Computed values

- D022 Pd$_3$Nb in I4/mmm, tetragonal, +1.2% equibiaxial strain in (100): r2SCAN average DOS within approximately ±0.2 eV of the Fermi level 0.457 states/eV per atom, average Fermi velocity 4.737 10⁵ m/s, E$_{strain}$ 3.111 meV/atom, mean biaxial stress (tension positive) 2.679 GPa
- CdHg5Sb4 in P-42m: BLYP (remark: doubtful) average DOS within approximately ±0.2 eV of the Fermi level 0.361 states/eV per atom
- zirconium tantalum niobium nitride ZrTaNb$_2$N$_4$ in Pmm2, orthorhombic: PBE average DOS within approximately ±0.2 eV of the Fermi level 0.355 states/eV per atom
- intermetallic LaAu in Cmcm, orthorhombic, pressure: 0.5 GPa: PBEsol average DOS within approximately ±0.2 eV of the Fermi level 0.720 states/eV per atom, average Fermi velocity 4.431 10⁵ m/s
- intermetallic CuAl$_3$ in Cmmm, orthorhombic: r2SCAN average DOS within approximately ±0.2 eV of the Fermi level 0.330 states/eV per atom, average Fermi velocity 11.52 10⁵ m/s
- siderite (FeCO3) in R-3c, +1.6% biaxial strain in the (0001) plane: LAK average DOS within approximately ±0.2 eV of the Fermi level 0.780 states/eV per atom, spin polarization near the Fermi level -100 %, maximum spin magnetic moment on a single atom 3.694 μ_B; vs experimental value: unstrained FeCO3 (calcite type, R-3c): ordered moment = 5 μB (for Fe, neutron diffraction)
- Na2Au in I4/mcm: revPBE (remark: doubtful) average DOS within approximately ±0.2 eV of the Fermi level 0.320 states/eV per atom
- Zr5CN4 in C2/m, +3% biaxial strain in the (001) plane, other dimensions held: PBE average DOS within approximately ±0.2 eV of the Fermi level 0.319 states/eV per atom, E$_{strain}$ 37.62 meV/atom, mean biaxial stress (tension positive) 14.89 GPa